{"compound": "Ir3Ge", "space_group": "No. 140", "method": "PBEsol", "electronic density of states near the Fermi level (within about 0.4 eV) [states/eV per atom]": 0.624}
{"compound": "W2Rh9Zn", "space_group": "No. 123", "system": "Pd incorporated on the Rh sublattice (Pd_Rh) (site 4 of 4), with 11.1% palladium", "method": "r²SCAN", "electronic density of states near the Fermi level (within about 0.4 eV) [states/eV per atom]": 0.722}
{"compound": "Ca2ScAg3", "space_group": "No. 123", "system": "In incorporated on the Ag sublattice (In_Ag) (14-fold site), substituted fraction x = 1/12", "method": "r2SCAN+D3(BJ)-ATM", "electronic density of states near the Fermi level (within about 0.4 eV) [states/eV per atom]": 0.680}
{"compound": "Hf3TaS7Se", "space_group": "No. 156", "method": "rVV10", "remark": "doubtful", "electronic density of states near the Fermi level (within about 0.4 eV) [states/eV per atom]": 0.241}